Simulation summary

marcasite FeS2 (Pnnm), (001) surface, 6.8 Å film; DFT-HSE06 (remark: doubtful: the k-mesh, or the interpolation on it, may be too coarse); calculated electronic band gap 1.60 eV